First-principles data

1. Si(100)-2×1:H, with a single H on every dimer atom, reaction Si-H* + Mo(MeCp)(CO)2(NO) → Si-Mo(CO)2(NO)* + MeCpH (Mo(MeCp)(CO)2(NO) = dicarbonyl(methylcyclopentadienyl)(nitrosyl)molybdenum), lateral cell area: 1.18 nm²: rev-vdW-DF2//r²SCAN+rVV10 (remark: r2SCAN+rVV10 missed its lab check on barriers) reaction barrier from the adsorbed state 2.03 eV, transition-state level, with the zero of energy at the separated reactants 1.50 eV
2. O-bound Ru(CO)₃(TMM·H) complex from the reaction of Ru(TMM)(CO)₃ (TMM = trimethylenemethane) with surface O-H on amorphous SiO₂ having 4.1 OH per nm², reaction Ru(CO)3(tmm·H)* + H2 → RuH(CO)3* + tmm·H2, lateral cell area: 1.45 nm²: r²SCAN+rVV10 (remark: not checked against measurements; one patch of a glass that a learned potential made; the slab has a lower form) reaction barrier from the adsorbed state 1.18 eV, transition-state level, with the zero of energy at the separated reactants 1.09 eV, ΔE_rxn (separated reactants → adsorbed products) 0.34 eV, overall reaction energy, separated reactants to separated products 0.86 eV, reaction energy from the separated reactants to the separated products, with the surface annealed 0.31 eV, by-product desorption energy 0.53 eV